{"formula": "Sc₂Ge", "sg": "P4/nmm", "xc": "r2SCAN", "ΔE_f [eV/atom]": -0.76}
{"formula": "Co₄Ni₁₅Ir", "sg": "P4/mmm", "xc": "r2SCAN", "ΔE_f [eV/atom]": 0.02}
{"formula": "VRh₂Pt", "sg": "Amm2", "xc": "r2SCAN", "ΔE_f [eV/atom]": -0.46}
{"formula": "Ti₂Pd₈P", "sg": "Immm", "xc": "r2SCAN", "ΔE_f [eV/atom]": -0.59}
{"formula": "Y₂ZnC", "sg": "P6₃/mmc", "xc": "r2SCAN", "ΔE_f [eV/atom]": -0.32}
{"formula": "V3Ru4Ge", "sg": "Pmmm", "xc": "r2SCAN", "ΔE_f [eV/atom]": -0.34}
{"formula": "Hf₆ZrTi₂", "sg": "P6/mmm", "xc": "r2SCAN", "ΔE_f [eV/atom]": 0.05}
{"formula": "PdPtB", "sg": "Pmn21", "xc": "r2SCAN", "ΔE_f [eV/atom]": -0.31}